Simulation summary

## a-InGaZnO₄ at a low density of 5.53 g/cm³, O atom (bonded to 1 In and 2 Ga; 2.97 Å from the defect) at an O vacancy holding two H (charge +2; as one H on metal and a hydroxyl; the missing O was bonded to 1 In and 2 Ga; nearest metals Ga at 1.7 Å, In at 2.2 Å, Ga at 2.5 Å, Zn at 3.0 Å and Ga at 3.5 Å)
r2SCAN results
remark: such values missed their lab check; a learned potential made the glass
¹⁷O quadrupole coupling constant (C_Q): 3.81 MHz
η_Q: 0.66